According to r2SCAN+rVV10, the reaction Si-CH3 + CH3OH → Si-OCH3 + CH4 of one molecule with one Si-CH3 bond in Si27C18O45H54 supercell representing low-k OSG (SiCOH) with 2 terminal methyls per 3 Si (at one 1.84 Å bond picked for a low transition state and for a low product, with the attacked Si bonded to 3 O and 1 C, and the leaving C to 3 H and 1 Si at angles of 109°, 112° and 112° to the bond, in the product) (remark: the glass is a bond-switching model) has a net Bader charge of the silicon atom under attack of 3.26 e and a Bader charge of the molecule-derived O of -1.39 e. According to r2SCAN+rVV10, the reaction Si-N + H2S → Si-SH + H-N of one molecule with one Si-N bond in hydrogenated amorphous silicon carbonitride (SiCN:H) with 39% H (modelled as Si36N22C28H54) (at one 1.73 Å bond picked as typical, with the attacked Si bonded to 2 N and 2 C, and the leaving N to 1 H and 2 Si at angles of 121° and 123° to the bond, at the transition state) (remark: the glass is a bond-switching model; the attacked bond doesn't fully break) has a net Bader charge of the silicon atom under attack of 2.84 e, a q_Bader(leaving N) of -1.76 e, a Bader charge of the molecule-derived S of -0.53 e and a net atomic charge of the transferred H from Bader analysis of 0.48 e. At the r2SCAN+rVV10 level, the reaction Si-O + HF → Si-F + H-O of one molecule with one Si-O bond in Si28B6P4O75 model of BPSG with three B and two P for every 14 Si (in the pre-reactive complex for attack at Si in 4-fold O coordination, at a typical 1.61 Å bond to a leaving O that links 2 Si at an angle of 137°) (remark: the glass is a bond-switching model) shows a net Bader charge of the silicon atom under attack of 3.27 e, a q_Bader(leaving O) of -1.62 e, a Bader charge of the molecule-derived F of -0.79 e and a net atomic charge of the transferred H from Bader analysis of 0.76 e. According to r2SCAN+rVV10, the reaction Si-N + H2 → Si-H + H-N of one molecule with one Si-N bond in amorphous SiBCN with 8 at.% H (Si28B24N54C8H10 model) (at one 1.82 Å bond picked for a low transition state, with the attacked Si bonded to 4 N, and the leaving N to 1 B and 2 Si at angles of 78° and 136° to the bond, in the product) (remark: the glass is a bond-switching model; other bonds change too; the molecule splits at another bond first) has a net Bader charge of the silicon atom under attack of 3.02 e, a q_Bader(leaving N) of -2.10 e, a partial charge (Bader) on the attacking H of the molecule of -0.67 e and a net atomic charge of the transferred H from Bader analysis of 0.44 e. According to r2SCAN+rVV10, the reaction Si-H + CH3OH → Si-OCH3 + H2 of one molecule with one Si-H bond in amorphous hydrogenated silicon nitride (SiN:H) with 20 atomic percent hydrogen (simulation cell Si44N62H26) (at one 1.48 Å bond picked for a low transition state, with the attacked Si bonded to 1 H and 3 N, and the leaving H to 1 Si, with the molecule beside it, before it reacts) (remark: the glass is a bond-switching model) has a net Bader charge of the silicon atom under attack of 2.96 e, a q_Bader(leaving H) of -0.66 e, a Bader charge of the molecule-derived O of -1.18 e and a net atomic charge of the transferred H from Bader analysis of 0.61 e. At the r2SCAN+rVV10 level, the reaction Si-C + H2 → Si-H + H-C of one molecule with one Si-C bond in amorphous silicon oxycarbide with 9% C and no H (modelled as Si42C10O64) (at one 1.92 Å bond picked as typical, with the attacked Si bonded to 2 O and 2 C, and the leaving C to 4 Si at angles of 100°, 110° and 113° to the bond, in the product) (remark: the glass is a bond-switching model) shows a net Bader charge of the silicon atom under attack of 3.02 e, a q_Bader(leaving C) of -2.02 e, a partial charge (Bader) on the attacking H of the molecule of -0.69 e and a net atomic charge of the transferred H from Bader analysis of 0.05 e. According to r2SCAN+rVV10, the reaction Si-Si + HF → Si-F + H-Si of one molecule with one Si-Si bond in a-SiC:H with 42 at.% H (modeled as Si40C44H60) (at one 2.48 Å bond picked as typical, with the attacked Si bonded to 3 C and 1 Si, and the leaving Si to 3 C and 1 Si at angles of 99°, 107° and 110° to the bond, at the transition state) (remark: the glass is a bond-switching model; other bonds change too; the highest of 2 saddles) has a net Bader charge of the silicon atom under attack of 2.03 e, a q_Bader(leaving Si) of 2.30 e, a Bader charge of the molecule-derived F of -0.76 e and a net atomic charge of the transferred H from Bader analysis of 0.26 e. According to r2SCAN+rVV10, the reaction Si-C + HF → Si-F + H-C of one molecule with one Si-C bond in organosilicate glass (SiCOH) with CH2 as a quarter of its bridges (modelled as Si32C16O48H32) (at one 1.86 Å bond picked as typical, with the attacked Si bonded to 2 O and 2 C, and the leaving C to 2 H and 2 Si at angles of 107°, 110° and 115° to the bond, before the molecule comes) (remark: the glass is a bond-switching model) has a net Bader charge of the silicon atom under attack of 3.04 e and a q_Bader(leaving C) of -1.40 e. At the r2SCAN+rVV10 level, the reaction Si-O + NH3 → Si-NH2 + H-O of one molecule with one Si-O bond in glassy SiO2 (at one 1.65 Å bond picked for a low transition state and for a low product, with the attacked Si bonded to 4 O, and the leaving O to 2 Si at an angle of 157° to the bond, before the molecule comes) (remark: a learned potential made the glass) shows a net Bader charge of the silicon atom under attack of 3.27 e and a q_Bader(leaving O) of -1.64 e. At the r2SCAN+rVV10 level, the reaction Si-O + H2O → Si-OH + H-O of one molecule with one Si-O bond in amorphous Hf2Si2O5N2 (at one 1.62 Å bond picked for a low transition state and for a low product, with the attacked Si bonded to 3 O and 1 N, and the leaving O to 2 Si at an angle of 132° to the bond, with the molecule beside it, before it reacts) (remark: a learned potential made the glass; other bonds change too) shows a net Bader charge of the silicon atom under attack of 3.21 e, a q_Bader(leaving O) of -1.64 e, a Bader charge of the molecule-derived O of -1.34 e and a net atomic charge of the transferred H from Bader analysis of 0.67 e. According to r2SCAN+rVV10, the reaction Si-C + HF → Si-F + H-C of one molecule with one Si-C bond in amorphous SiOCN with 11 at.% H (Si40O40N18C10H14 model) (bare network before the molecule enters, at one typical 1.84 Å bond between the target Si center with 1 O and 3 C ligands and a leaving C connected to 2 H and 2 Si at 105, 109 and 114 degrees to that bond) (remark: the glass is a bond-switching model) has a net Bader charge of the silicon atom under attack of 2.88 e and a q_Bader(leaving C) of -1.48 e. According to r2SCAN+rVV10, the reaction Si-O + HF → Si-F + H-O of one molecule with one Si-O bond in SiO2 glass with six Si atoms per OH group (represented by Si36O75H6) (one typical scissile bond of 1.62 Å in the bare host, first coordination shell of the Si to be attacked: 4 O, of the leaving O: 2 Si subtending 131°) (remark: the glass is a bond-switching model) has a net Bader charge of the silicon atom under attack of 3.27 e and a q_Bader(leaving O) of -1.63 e.